Simulation summary

When Sr2Mn2SiGe in Pmm2, no. 25 is calculated with GGA-PBEsol, the near-Fermi-level density of states (DOS, window half-width ≈ 0.2 eV) is 0.776 states/eV per atom, the spin polarization near E_F is -8.95 % and the largest local magnetic moment (spin contribution) is 3.550 Bohr magnetons. When a freestanding sheet of CuNiO4 is calculated with GGA-PBEsol, the near-Fermi-level density of states (DOS, window half-width ≈ 0.2 eV) is 0.557 states/eV per atom, the spin polarization near E_F is 44.30 % and the largest local magnetic moment (spin contribution) is 0.271 Bohr magnetons. We ran GGA-PBEsol on BaSrAs in I4/mmm, no. 139 and found that its near-Fermi-level density of states (DOS, window half-width ≈ 0.2 eV) is 0.462 states/eV per atom. We ran r²SCAN on Mn5Pt2Pd3 in P2/m, no. 10 and found that its near-Fermi-level density of states (DOS, window half-width ≈ 0.2 eV) is 0.239 states/eV per atom, its spin polarization near E_F is -2.12 % and its largest local magnetic moment (spin contribution) is 4.148 Bohr magnetons. When Mg2AgPt in Fm-3m (at 8 GPa) is calculated with r²SCAN, the near-Fermi-level density of states (DOS, window half-width ≈ 0.2 eV) is 0.287 states/eV per atom. When PdAuAg6 in P4/mmm (-2.4% biaxial strain in the (001) plane, other dimensions held) is calculated with WC, the near-Fermi-level density of states (DOS, window half-width ≈ 0.2 eV) is 0.219 states/eV per atom. When TiMo in P4/mmm, no. 123 is calculated with GGA-PBEsol, the near-Fermi-level density of states (DOS, window half-width ≈ 0.2 eV) is 1.292 states/eV per atom, the average Fermi velocity is 4.017 10⁵ m/s and the largest local magnetic moment (spin contribution) is 0.003 Bohr magnetons. We ran LDA on TiCoSi in P-62m, no. 189 (+1.5% [0001] uniaxial strain) and found that its near-Fermi-level density of states (DOS, window half-width ≈ 0.2 eV) is 0.694 states/eV per atom. We ran PBE+D3(BJ) on VPtS2Se2 in P3m1, no. 156 and found that its near-Fermi-level density of states (DOS, window half-width ≈ 0.2 eV) is 0.480 states/eV per atom, its spin polarization near E_F is 67.87 % and its largest local magnetic moment (spin contribution) is 1.314 Bohr magnetons. When iron (Fe) in Fm-3m, no. 225 is calculated with GGA-PBEsol, the near-Fermi-level density of states (DOS, window half-width ≈ 0.2 eV) is 1.636 states/eV per atom, the average Fermi velocity is 3.779 10⁵ m/s, the spin polarization near E_F is -8.25 %, the Voigt–Reuss–Hill shear modulus is 192.0 GPa, the Young's modulus (Voigt–Reuss–Hill average) is 468.3 GPa and the c11 is 439.0 GPa. In experiments on Fe (Im-3m), the Young's modulus is 207 GPa (annealed). In experiments on Fe (α, Im-3m), the shear modulus is 82 GPa (293 K). We ran GGA-PBEsol on Pb2HfRuO6 in I4/m, no. 87 (+2.4% equibiaxial strain in (110), other strain components zero) and found that its near-Fermi-level density of states (DOS, window half-width ≈ 0.2 eV) is 0.306 states/eV per atom, its spin polarization near E_F is -91.72 %, its largest local magnetic moment (spin contribution) is 1.364 Bohr magnetons and its mean in-plane stress σ_∥ (positive = tensile) is 9.627 GPa. When VSiC2 in P63mc is calculated with GGA-PBE, the near-Fermi-level density of states (DOS, window half-width ≈ 0.2 eV) is 0.531 states/eV per atom. When PtRu3GeSi3 in Pm (on the lattice of PtNi3GeSi3) is calculated with r2SCAN+rVV10, the near-Fermi-level density of states (DOS, window half-width ≈ 0.2 eV) is 0.620 states/eV per atom. When B2 ScCd in Pm-3m, no. 221 is calculated with optB88-vdW, the near-Fermi-level density of states (DOS, window half-width ≈ 0.2 eV) is 1.101 states/eV per atom, the average Fermi velocity is 3.155 10⁵ m/s, the Voigt–Reuss–Hill shear modulus is 33.42 GPa, the Young's modulus (Voigt–Reuss–Hill average) is 86.82 GPa, the c11 is 91.74 GPa and the c12 is 62.18 GPa. We ran GGA-PBEsol on rocksalt mercuric telluride in Fm-3m, no. 225 and found that its near-Fermi-level density of states (DOS, window half-width ≈ 0.2 eV) is 0.547 states/eV per atom, its average Fermi velocity is 8.628 10⁵ m/s and its energy difference ΔE with respect to the P3221 phase is 36.10 meV/atom. We ran GGA-PBEsol on a freestanding sheet of Y2C2IBr and found that its near-Fermi-level density of states (DOS, window half-width ≈ 0.2 eV) is 0.304 states/eV per atom. When LaNiZn2 in Cmmm, no. 65 (+3.6% [010] uniaxial strain) is calculated with GGA-PBE, the near-Fermi-level density of states (DOS, window half-width ≈ 0.2 eV) is 0.616 states/eV per atom. We ran GGA-PBEsol on NiRu in P4/mmm and found that its near-Fermi-level density of states (DOS, window half-width ≈ 0.2 eV) is 1.357 states/eV per atom, its average Fermi velocity is 3.758 10⁵ m/s, its Drude plasma energy ħω_p averaged over directions is 7.532 eV, its ħω_p,ab is 7.716 eV, its intraband plasma frequency ω_p (E ∥ c) is 7.149 eV and its ρ × λ (directional average) is 4.344 10⁻¹⁶ Ω m². We ran WC on hcp nickel and found that its near-Fermi-level density of states (DOS, window half-width ≈ 0.2 eV) is 2.003 states/eV per atom, its average Fermi velocity is 1.977 10⁵ m/s, its spin polarization near E_F is -82.91 %, its largest local magnetic moment (spin contribution) is 0.676 Bohr magnetons and its ΔE vs. FCC is 29.10 meV/atom. In experiments on Ni (fcc, Fm-3m), the ordered moment is 0.6 μB (for Ni, 0 K, neutron diffraction). When FeCo2Ni in P3m1, no. 156 is calculated with GGA-PBE, the near-Fermi-level density of states (DOS, window half-width ≈ 0.2 eV) is 0.875 states/eV per atom, the average Fermi velocity is 3.095 10⁵ m/s, the spin polarization near E_F is -59.44 %, the largest local magnetic moment (spin contribution) is 2.459 Bohr magnetons, the Drude plasma energy ħω_p averaged over directions is 5.582 eV and the ħω_p,ab is 5.824 eV. We ran GGA-PBE on HfNbC2 in P4/mmm, no. 123 and found that its near-Fermi-level density of states (DOS, window half-width ≈ 0.2 eV) is 0.304 states/eV per atom, its average Fermi velocity is 6.986 10⁵ m/s, its Voigt–Reuss–Hill shear modulus is 194.3 GPa, its Young's modulus (Voigt–Reuss–Hill average) is 469.0 GPa, its c11 is 513.6 GPa and its c12 is 167.3 GPa. We ran r²SCAN on MgTi in R-3m, no. 166 (using the MgHf cell parameters) and found that its near-Fermi-level density of states (DOS, window half-width ≈ 0.2 eV) is 0.944 states/eV per atom and its average Fermi velocity is 2.395 10⁵ m/s. When iron palladium (FePd) in Pm-3m, no. 221 is calculated with r2SCAN+rVV10 (remark: not the ground state), the near-Fermi-level density of states (DOS, window half-width ≈ 0.2 eV) is 1.062 states/eV per atom, the average Fermi velocity is 3.315 10⁵ m/s, the spin polarization near E_F is -76.07 % and the largest local magnetic moment (spin contribution) is 3.317 Bohr magnetons. Measurements on FePd (CuAuI type, P4/mmm) find an ordered moment of 2.85 μB (for Fe). When CoCu3 in R-3m, no. 166 is calculated with WC, the near-Fermi-level density of states (DOS, window half-width ≈ 0.2 eV) is 0.665 states/eV per atom, the average Fermi velocity is 4.272 10⁵ m/s, the spin polarization near E_F is -53.07 % and the largest local magnetic moment (spin contribution) is 1.654 Bohr magnetons. We ran LDA on PbMgS2 in P-6m2, no. 187 and found that its near-Fermi-level density of states (DOS, window half-width ≈ 0.2 eV) is 0.176 states/eV per atom. We ran rev-vdW-DF2 on HfZrSe2Te2 in P-3m1, no. 164 and found that its near-Fermi-level density of states (DOS, window half-width ≈ 0.2 eV) is 0.266 states/eV per atom. We ran SCAN on gallium bismuthide (GaBi) in F-43m, no. 216 (using the GaSb cell parameters) (remark: doubtful) and found that its near-Fermi-level density of states (DOS, window half-width ≈ 0.2 eV) is 0.069 states/eV per atom. We ran GGA-PBE on Zr3Ti3In2C2 in Pmmm, no. 47 and found that its near-Fermi-level density of states (DOS, window half-width ≈ 0.2 eV) is 0.750 states/eV per atom and its energy difference ΔE with respect to the P-4m2 ordered configuration is -27.08 meV/atom. We ran GGA-PBEsol on CuCoAl2 in Fm-3m, no. 225 and found that its near-Fermi-level density of states (DOS, window half-width ≈ 0.2 eV) is 0.514 states/eV per atom and its average Fermi velocity is 5.564 10⁵ m/s. When a sheet of WTe2 (+1.5% biaxial strain in its plane) is calculated with r²SCAN, the near-Fermi-level density of states (DOS, window half-width ≈ 0.2 eV) is 0.106 states/eV per atom, the E_strain is 6.805 meV/atom and the average in-plane stress (tensile positive) is 1.960 N/m. We ran r²SCAN on Cd3Sn2Se2Te3 in I4mm (at 2 GPa) and found that its near-Fermi-level density of states (DOS, window half-width ≈ 0.2 eV) is 0.172 states/eV per atom. When SrPbH4 in P-6m2 is calculated with LAK (remark: doubtful), the near-Fermi-level density of states (DOS, window half-width ≈ 0.2 eV) is 0.037 states/eV per atom.